Simulation summary

rev-vdW-DF2 predicts that the band of the Si-B stretch of BH bonded to B and Si (mixed with the motion of the slab's own bonds; one mode per cell) at the reacting site after the step Si-H* + B2H6 → Si-B2H5* + H2 on H-passivated Si(100)-2×1 surface made up of H–Si–Si–H dimers (1.2 nm² cell) (remark: not checked against measurements; the product may have lower forms) has an infrared intensity (per cell, field normal to the surface) of 1.8 km/mol.
DFT (PBEsol) gives the band of the skeletal bend at O bonded to C and Hf (mixed with the skeletal bend at Hf bonded to five O; rock of CH3 bonded to C; 2 modes per cell) at the reacting site after the step O-H* + Hf(OEt)4 → O-Hf(OEt)3* + EtOH on α-cristobalite SiO2(101) with 4.9 single silanols per nm² (1.6 nm² cell) (remark: not checked against measurements; the product may have lower forms) an infrared intensity (per cell, field normal to the surface) of 35 km/mol.
DFT (PBEsol) predicts that the band of the antisymmetric C-H stretch of CH3 bonded to N (the highest in wavenumber of 3 such; one mode per cell) at the reacting site after the step SiMe3(NMe2) → SiMe3* + NMe2* on adsorbate-free β-Si$_3$N$_4$(0001) surface (1.5 nm² cell) (remark: not checked against measurements; the product may have lower forms) has an infrared intensity (per cell, field normal to the surface) of 0.0 km/mol.